wurtzite-type GaN with zinc substituted on 16.7% and titanium on 16.7% of the cation sites, (0001) thin film under 0% biaxial strain, one quasirandom Ga₃₂Zn₈Ti₈N₄₈ supercell, monodomain state by r2SCAN+rVV10 (remark: not checked against measurements) -> elastic tensor component C11 314 GPa, elastic tensor component C12 139 GPa, elastic tensor component C13 114 GPa, elastic tensor component C33 320 GPa, elastic tensor component C44 79 GPa
Mg/Ta co-substituted Pca2₁ ZrO₂ (Mg on 3.12% of cation sites, Ta on 6.25% of cation sites), at zero stress, single quasirandom Zr₂₉Ta₂MgO₆₄ supercell without domain walls, tensor axes: 1 long axis, 3 along P (P = 0 in fluorite) by DFT (LDA) (remark: not checked against measurements) -> stress-form piezoelectric constant (e33) -1.78 C m⁻², stress-form piezoelectric constant (e31) -1.33 C m⁻², stress-form piezoelectric constant (e32) -1.71 C m⁻², stress-form piezoelectric constant (e15) -0.20 C m⁻², stress-form piezoelectric constant (e24) 0.77 C m⁻²
gaseous GaClI2⁻, doublet, anion of: chlorodiiodogallium by ωB97X-D3(BJ) -> zero-point vibrational energy (ZPVE) 0.061 eV
amorphous In-Ga-Zn-O (In:Ga:Zn = 2:1:3), O atom (bonded to 1 In, 1 Ga and 2 Zn; to 3 Zn without the defect; 2.38 Å from the defect) at interstitial H (charge -1; as H on metal; nearest metals Zn at 1.6 Å, Zn at 1.9 Å, Zn at 2.8 Å, Zn at 3.0 Å and In at 3.1 Å) by DFT-r2SCAN (remark: such values missed their lab check; a learned potential made the glass; the structure isn't a minimum in HSE06; usually not the lowest form at this charge) -> ¹⁷O quadrupole coupling constant (C_Q) -2.96 MHz, asymmetry parameter of the nuclear quadrupole interaction 0.37
aqueous scission of the silicon–oxygen bond in Si(OH)₂F-OSiH₃ (a molecular model for SiO₂) by HF in the presence of H₃O⁺, associative reaction path, 1 M etchant as a preformed complex, 3 added explicit waters by DLPNO-CCSD(T)/CBS//B3LYP-D4 plus ωB97M-V/SMD solvation (remark: this method missed its lab check; the change with temperature is unreliable) -> log10 of the reaction rate per bond in 1/s from the Eyring equation at 80 °C with the preassociated etchant complex at 1 M 2.4
unsupported 7-cation-layer Hf₀.₅Zr₀.₅O₂ (100) slab cleaved from the tetragonal P42/nmc phase, Miller indices referred to a 3.6 × 3.6 × 5.2 Å cell, alternating Hf and Zr planes, clean surface by r2SCAN+rVV10 (remark: not checked against measurements; the film left that phase as it relaxed, and what it became depends on the search) -> layer-averaged cation Bader charge (cation layer 1 from the surface, mean of top and bottom) 2.61 e, layer-averaged cation Bader charge (cation layer 2 from the surface, mean of top and bottom) 2.65 e, layer-averaged cation Bader charge (cation layer 3 from the surface, mean of top and bottom) 2.66 e, layer-averaged cation Bader charge (cation layer 4 from the surface, mean of top and bottom) 2.70 e
cleavage of the Ge–Ge bond in GeH(GeH₃)F-GeH₃ (Ge cluster model) by HF in aqueous solution, 3 additional explicit water molecules, 1 M etchant, associative mechanism by ωB97M-V/C-PCM//B3LYP-D4 (remark: this method missed its lab check; the change with temperature is unreliable; ωB97M-V's barriers for Ge and SiGe are far above those from measured etch rates) -> log10(k_Eyring/s⁻¹) per bond at 80 °C with 1 mol/L etchant -13.0
gaseous iPrCp, name: isopropylcyclopentadienyl radical by ωB97X-D3(BJ) -> Hirshfeld partial charge of each CH₃ moiety 0.02 e, lowest net Hirshfeld charge on any CH fragment -0.06 e, highest net charge on an individual CH group from Hirshfeld population analysis 0.03 e, Hirshfeld charge of the C atom with no attached H 0.03 e, minimum Hirshfeld spin population of an individual CH₃ moiety 0.00, highest CH₃ group spin population (Hirshfeld) 0.03
the gas-phase reaction HfI4 + SiCl(OSiH3)3 → HfClI3 + SiI(OSiH3)3, second reactant: a molecular model of a chloride; surface modeled: silica by transition-state theory with Eckart tunneling on ωB97M-V//ωB97X-D3(BJ) (remark: not checked against measurements; another of the model's groups binds in the highest saddle, which may lie too low) -> log₁₀ reaction probability per collision (100 °C, high-pressure limit) -16.3, log₁₀ reaction probability per collision (200 °C, high-pressure limit) -14.5, log₁₀ reaction probability per collision (300 °C, high-pressure limit) -13.3, log₁₀ reaction probability per collision (400 °C, high-pressure limit) -12.4
hydroxyl-covered monoclinic HfO₂(-111) with OH densities of 2.3 nm⁻² (terminal) and 2.3 nm⁻² (bridging), intact adsorbed MoF6, at a coverage of 0.76/nm² by r2SCAN on r2SCAN+rVV10 geometries (remark: partly dissociated, with a bond stretched by over 18%) -> adsorbate-induced VL shift vs. the surface before adsorption 0.53 eV
oxidative addition reaction RhCl₃ + NH₃ → RhH(NH₂)Cl₃ in the gas phase by PW6B95-D3(BJ) on a saddle from the learned potential OrbMol-v2 (remark: not checked against measurements; DFT didn't confirm this saddle; a ground state's spin is unsure) -> singlet TS electronic energy with respect to the isolated reactants 121.6 kJ/mol
Si(001)-(2×1):H surface with SB steps of the rebonded type, bare only at the reaction site, reaction GeH3SiH3(g) → GeH2SiH3* + H* (dissociative adsorption) at two neighbouring rebonded atoms at a step's foot (bare Si and bare Si), 4.73 nm² surface cell by rev-vdW-DF2//r2SCAN+rVV10 (remark: not checked against measurements) -> adsorption energy before reaction, E(adsorbed) − E(separated) -0.67 eV, product energy referenced to the separated reactants -2.71 eV